Simulation summary

Compound  Symmetry  Functional  Result
Eu2CuBe3Ge4  P-4m2  PBE  ρ_calc 6.76 g cm⁻³; energy relative to the most stable decomposition products 28 meV/atom; cohesive energy 3.71 eV/atom; total DOS at the Fermi energy 0.27 per eV per atom
tetragonal Ge2Re2Sr  I4/mmm, tetragonal  r²SCAN  ρ_calc 10.44 g cm⁻³; energy relative to the most stable decomposition products 262 meV/atom; cohesive energy 5.01 eV/atom; total DOS at the Fermi energy 0.64 per eV per atom
tetragonal Al5Am3Ga4  P4/mmm, tetragonal  PBE  ρ_calc 7.99 g cm⁻³; cohesive energy 3.20 eV/atom; total DOS at the Fermi energy 0.58 per eV per atom
tetragonal Fe2Mn5S8  P-42m, tetragonal  r²SCAN  energy by which FM order is favored over the best competing order -310 meV per magnetic atom